Calculated properties

1. Ag3MnI2F6 (C2/m): r2SCAN+U electrons per atom (filled shells, Ag 4d) 9.8, band centre from the Fermi level (filled shells, Ag 4d) -2.48 eV, electrons per atom (filled shells, Mn 3d) 4.6, band centre from the Fermi level (filled shells, Mn 3d) -5.15 eV, electrons per atom (filled shells, I 5p) 5.1, band centre from the Fermi level (filled shells, I 5p) -2.19 eV
2. BiCrBO5 (C2/c): r2SCAN+U electrons per atom (filled shells, B 2p) 1.0, band centre from the Fermi level (filled shells, B 2p) -6.00 eV, electrons per atom (filled shells, O 2p) 4.9, band centre from the Fermi level (filled shells, O 2p) -3.96 eV
3. Lu11Y5O24 (P1): r2SCAN electrons per atom (filled shells, Lu 5d) 1.2, band centre from the valence band top (filled shells, Lu 5d) -2.45 eV, electrons per atom (filled shells, Lu 4f) 14, band centre from the valence band top (filled shells, Lu 4f) -1.56 eV, electrons per atom (filled shells, Y 4d) 1.2, band centre from the valence band top (filled shells, Y 4d) -2.42 eV
4. BaCo6S8 (R-3): r2SCAN electrons per atom (filled shells, Ba 5p) 6.0, band centre from the Fermi level (filled shells, Ba 5p) -12.99 eV, electrons per atom (filled shells, Co 3d) 7.7, band centre from the Fermi level (filled shells, Co 3d) -2.00 eV, electrons per atom (filled shells, S 3p) 4.7, band centre from the Fermi level (filled shells, S 3p) -4.30 eV
5. CGeHfZr (P-6m2): r2SCAN electrons per atom (filled shells, Hf 5d) 2.9, electrons per atom (filled shells, Zr 4d) 3.0, band centre from the Fermi level (filled shells, Zr 4d) -2.84 eV, electrons per atom (filled shells, Ge 4s) 1.4, band centre from the Fermi level (filled shells, Ge 4s) -8.72 eV, electrons per atom (filled shells, Ge 4p) 2.8
6. AlIrMnTi (I-4m2): r2SCAN electrons per atom (filled shells, Al 3p) 2.7, band centre from the valence band top (filled shells, Al 3p) -3.69 eV
7. AsHgSbSn3 (P21/m): r2SCAN+rVV10 electrons per atom (filled shells, As 4p) 3.5, band centre from the Fermi level (filled shells, As 4p) -3.39 eV
8. C6H8CdI2N4 (C2/c): r2SCAN+rVV10 electrons per atom (filled shells, H 1s) 0.7, band centre from the valence band top (filled shells, H 1s) -7.33 eV, electrons per atom (filled shells, I 5p) 5.6, band centre from the valence band top (filled shells, I 5p) -1.19 eV